SiO2(101) (α-cristobalite, 4.9 single silanols/nm²), band of the Si-O stretch of OH bonded to Si (mixed with the bend of OH bonded to Si; motion of the slab's own bonds; one mode per cell) at the reacting site before the step Hf-O-H* + Hf(NMe2)4 → Hf-O-Hf(NMe2)3* + HNMe2 (earlier: HfCl4 binds at O-H and loses Cl as HCl, then H2O replaces the grafted group's Cl with OH, releasing HCl (three times)), 1.6 nm² supercell; r²SCAN+rVV10; mean length of the bonds involved in the stretch: 1.614 Å; longitudinal interatomic force constant (Cartesian IFC) of the bond: 28.0 eV/Å²; relative contribution of the named vibration to the band: 48 %